{"formula": "one adsorbed Y atom on an Ir(100) substrate", "xc": "transition-state theory on r²SCAN+rVV10", "remark": "this method missed its lab check on barriers", "adatom hop rate per path along the easy diffusion direction at 25 °C [s⁻¹]": 2.9, "adatom hop rate per path along the easy diffusion direction at 100 °C [s⁻¹]": 720, "adatom hop rate per path along the easy diffusion direction at 250 °C [s⁻¹]": 380000, "adatom hop rate per path along the easy diffusion direction at 400 °C [s⁻¹]": 1.2e+07}
{"formula": "a single W adatom on Al(111) under 3% of biaxial compression", "xc": "transition-state theory on r²SCAN+rVV10", "remark": "not checked against measurements; a lower site may have been missed; the adatom is metastable, as it's lower once it enters or rearranges the surface; the prefactor is assumed, and may be tenfold off", "adatom hop rate per path along the easy diffusion direction at 25 °C [s⁻¹]": 3500, "adatom hop rate per path along the easy diffusion direction at 100 °C [s⁻¹]": 320000, "adatom hop rate per path along the easy diffusion direction at 250 °C [s⁻¹]": 5.9e+07, "adatom hop rate per path along the easy diffusion direction at 400 °C [s⁻¹]": 1.1e+09}